formula & symmetry & method & result \\
\hline
Rb$_2$K$_7$Cl$_{11}$ & P$\bar{1}$ & r²SCAN+rVV10 & ΔE$_f$ -2.06 eV atom⁻¹ \\
RbThSbSe & R3m & HSE & calculated energy band gap 1.42 eV \\